DFT results

1. hydroxylated (0001) surface of hexagonal La2O3 with 10.0 OH groups per nm², reaction O-H* + La(iPrCp)3 → O-La(iPrCp)2* + iPrCpH (first ligand exchange), 1.20 nm² cell: r2SCAN+rVV10 new La-O bond length in the product 2.45 angstrom